- BiFe₂AlO₆ [R3], Sn(Fe) center (site 1 of 2), 1 out of 8: PBE (remark: doubtful: the moment doesn't fit the electron count, so bands are partly filled on this k-mesh) net spin moment of the cell 4.89 μB, largest spin moment on one atom 3.758 μB
- SnSi₂CGe₂ [P3m1], V(Sn)⁰ center, 24-atom supercell: r2SCAN (remark: doubtful) net spin moment of the cell 0.251 μB, largest spin moment on one atom 0.066 μB
- orthorhombic CdP₂, V(Cd)⁰ center, 24-atom supercell: PBE (remark: doubtful: the moment doesn't fit the electron count, so bands are partly filled on this k-mesh) net spin moment of the cell 1.251 μB, largest spin moment on one atom 0.103 μB
- Li2TaNbO6 [R3], Mo substituting for Nb, 1 in 4: PBEsol net spin moment of the cell 1 μB
- Cs4Au6S5 [P31m], neutral Au vacancy, 30-atom cell: PBE+D4 net spin moment of the cell 1 μB, largest spin moment on one atom 0.322 μB
- Lu₃GaO₆ [R3̄], Pb(Ga) center (site 2 of 2), 1 out of 4: PBEsol net spin moment of the cell 0.996 μB, largest spin moment on one atom 0.149 μB
- Ga4SbAs3 [P3m1], neutral Sb vacancy, 32-atom cell: LDA (remark: doubtful) net spin moment of the cell 0.316 μB, largest spin moment on one atom 0.069 μB
- Sc₂Ge₂Te₅ [P3̄m1], V(Te)⁰ center (next to 3 Sc), 36-atom supercell: LDA (remark: doubtful: the moment doesn't fit the electron count, so bands are partly filled on this k-mesh) net spin moment of the cell 0.829 μB, largest spin moment on one atom 0.193 μB
- Bi2O2S [I4/mmm], N substituting for O, 1 in 10: PBEsol net spin moment of the cell 1 μB, largest spin moment on one atom 0.126 μB
- ordered Hf₀.₇₅Zr₀.₂₅S₂ [C2/m], V(S)⁰ center (site 3 of 4), 24-atom supercell: PBE (remark: doubtful: the moment doesn't fit the electron count, so bands are partly filled on this k-mesh) net spin moment of the cell 1.459 μB, largest spin moment on one atom 0.463 μB
- NaLiTa₂O₄ [P3̄m1], Na(Ta)⁰ center, 32-atom supercell at -0.8% (0001) epitaxial strain: PBE (remark: doubtful) net spin moment of the cell 0.294 μB, largest spin moment on one atom 0.029 μB
- HfTiO4 [P21212], F substituting for O (next to 2 Hf and 1 Ti), 6.25% F: PBEsol net spin moment of the cell 1 μB, largest spin moment on one atom 0.224 μB